DFT results

[a collision-limit estimate on CCSD(T)//PBE0-D3(BJ)] gas-phase reaction W(CO)5(NMe3) → W(CO)4(NMe3) + CO (remark: not checked against measurements): common logarithm of an upper bound on the high-pressure-limit rate constant in s⁻¹ at 200 °C = 1.6, common logarithm of an upper bound on the high-pressure-limit rate constant in s⁻¹ at 300 °C = 4.7, common logarithm of an upper bound on the high-pressure-limit rate constant in s⁻¹ at 400 °C = 6.9
[LAK on r2SCAN geometries] amorphous In-Ga-Zn-O (In:Ga:Zn = 2:1:2), In atom (neighbours O at 2.06, 2.06, 2.20, 2.23 and 2.28 Å; nearest metal Zn at 2.98 Å; 7.25 Å from the defect) at an O vacancy holding one H (charge 0; as H on metal; the missing O was bonded to 2 In and 2 Zn; nearest metals Zn at 1.9 Å, In at 2.1 Å, In at 2.3 Å, Zn at 2.4 Å and Ga at 2.7 Å) (remark: not checked against measurements; a learned potential made the glass; it may ionize in a larger cell; the isotropic part lacks core polarization; this form is never the stable one in HSE06): isotropic hyperfine constant A_iso of ¹¹⁵In = 74.8 MHz, weakest principal hyperfine coupling to the indium-115 nucleus = 73.0 MHz, principal ¹¹⁵In hyperfine coupling constant of intermediate magnitude = 73.2 MHz, ¹¹⁵In hyperfine coupling tensor principal component (largest in magnitude) = 78.2 MHz
[r²SCAN] low-density amorphous InGaZnO4 (4.75 g/cm³), O atom (bonded to 2 In and 2 Ga; 3.13 Å from the defect) at an O vacancy holding two H (charge 0; as two H on metals; the missing O was bonded to 1 In, 1 Ga and 1 Zn; nearest metals Ga at 2.0 Å, Zn at 2.2 Å, In at 2.2 Å, Ga at 3.0 Å and Zn at 3.7 Å) (remark: such values missed their lab check; a learned potential made the glass): oxygen-17 quadrupolar coupling C_Q = 3.82 MHz, electric field gradient asymmetry parameter = 0.09
[PBEsol on rescaled r2SCAN geometries] Cu [No. 225], interstitial N paired with Cl substituting for Cu, 108-site supercell, 3.84 Å apart, sharing 1 host neighbour, N beside 6 Cu (remark: not checked against measurements): pair binding energy (positive when binding is favorable) = 0.001 eV
[TASK] Si vacancy close to the interface of a Si0.75Ge0.25 epilayer pseudomorphically strained to Si(001), 2.1 Å into the Si0.75Ge0.25 from interface 1, at a site bonded to 4 Si (remark: one site in one model; shallow levels aren't counted; a nearby site is lower; a lower state of another sort isn't counted): stable charge state at the VBM of Si0.75Ge0.25 = 0.00 e, lowest-energy charge state with the Fermi level at the Si0.75Ge0.25 CBM = -2 e
[PBEsol on HSE06 geometries] 4H-SiC [P63mc], Cl on C's site next to a vacancy of Si, 4H polytype, charge 0, spin 1/2, on the hexagonal site of C and the quasi-cubic site of Si, about C1 symmetry, nucleus: Si with 4 C at 1.84 to 1.90 Å, 1.84 Å from the atom with the most spin, the lower in isotropic coupling's size of 2 such: Voronoi spin population of the atom = 0.015 electrons
[binary-encounter-Bethe (BEB) theory on Hartree-Fock orbitals with an ωB97M-V threshold] gaseous CrO2(NH2)2, name: diamidodioxochromium (remark: not checked against measurements; its ionization threshold is unsure; Hartree-Fock's electronic state may differ from DFT's; a structure keeps a stray imaginary mode): total electron-impact ionization cross section at 10 eV = 0.0721 Å², total electron-impact ionization cross section at 12 eV = 0.322 Å², total electron-impact ionization cross section at 15 eV = 0.897 Å², total electron-impact ionization cross section at 20 eV = 2.70 Å², total electron-impact ionization cross section at 30 eV = 5.87 Å², total electron-impact ionization cross section at 50 eV = 8.98 Å²
[r2SCAN+rVV10] a single Ru adatom on Ta(110) with Sb in a quarter of its top layer (remark: probably depends on the cell's size; the added element's arrangement is assumed): shortest distance to an Ta atom at the transition state of the lowest-barrier hop = 2.29 Å, saddle-point height over the outermost atom of the clean surface, lowest-energy hopping path = 1.16 Å, Bader charge at the saddle point for the most favorable hop = -0.69 e, abs(m_s) of the adatom from Hirshfeld partitioning, saddle point of the lowest-barrier hop = 0.26 μB
[r2SCAN + transition-state theory with a kT/h prefactor] Si dangling bond back-bonded to two Si and one O near the HfSiO4/Si(001) interface, 0.6 Å into the Si from interface 2, the lower (001) face of Si against HfSiO4, total charge 0, reaction: Si-H → bare Si + H in a nearby bond (remark: one path at one site in one model; the same calculation in HSE06 missed its lab check): log10 of the ZPE-corrected forward rate constant in s⁻¹ at 125 °C = -20.3, log10 of the ZPE-corrected forward rate constant in s⁻¹ at 400 °C = -6.5
[r2SCAN ΔSCF] amorphous In-Ga-Zn oxide (In:Ga:Zn = 1:1:2), Ga atom (neighbours O at 1.87, 1.88, 1.89, 1.93 and 2.15 Å; nearest metal Ga at 3.10 Å), defect-free, quenched sample 4 (remark: not checked against measurements; a learned potential made the glass): Ga 2p chemical shift in binding energy, referenced to the average of all Ga sites in the defect-free film = -0.11 eV
[HSE06] ordered Hf0.5Zr0.5O2 [No. 7], Li_i, an ordered alloy, in the lowest form on its migration path (remark: a rival form or path lies close; not checked against measurements): algebraically smallest eigenvalue of P_ij, the elastic dipole tensor, in the +1 charge state with E_F at the valence-band edge (positive if the crystal expands) = 2.9 eV, P_2 (principal elastic dipole components ordered P_1 ≤ P_2 ≤ P_3, positive = expansive), q = +1, E_F = E_VBM = 4.5 eV, highest principal component of the elastic dipole tensor, P_max (charge state +1, Fermi level at the valence band maximum, positive for expansion of the host) = 11.7 eV
[PW6B95-D3(BJ)//ωB97X-D3(BJ)] the gas-phase silylation Ga(CH3)3 + Si2H6 → Ga(SiH3)(CH3)2 + SiH3CH3 (remark: not checked against measurements): H(products) − H(reactants) at 298 K = -22.3 kJ mol⁻¹